{"compound": "BiMgZnO4", "space_group": "Imma", "method": "DFT (r2SCAN)", "remark": "has imaginary modes; without LO-TO splitting", "ω_max(Γ) [1/cm]": 552}
{"compound": "AgInGeS4", "space_group": "I-4", "method": "r2SCAN+rVV10", "remark": "without LO-TO splitting", "ω_max(Γ) [1/cm]": 393}
{"compound": "MnP2O7", "space_group": "P-1", "method": "r2SCAN+U", "remark": "without LO-TO splitting", "ω_max(Γ) [1/cm]": 1218}
{"compound": "TlCdBr3", "space_group": "Pnma", "method": "r2SCAN+rVV10", "remark": "without LO-TO splitting", "ω_max(Γ) [1/cm]": 174}
{"compound": "BaSeO3", "space_group": "Pnma", "method": "DFT (r2SCAN)", "remark": "without LO-TO splitting", "ω_max(Γ) [1/cm]": 810}
{"compound": "NiTeO4", "space_group": "Imma", "method": "r2SCAN+U", "remark": "without LO-TO splitting", "ω_max(Γ) [1/cm]": 707}
{"compound": "Pt6Si5", "space_group": "P21/m", "method": "DFT (r2SCAN)", "remark": "without LO-TO splitting", "ω_max(Γ) [1/cm]": 474}
{"compound": "CaZn2MnF8", "space_group": "I-4", "method": "r2SCAN+U", "remark": "without LO-TO splitting", "ω_max(Γ) [1/cm]": 484}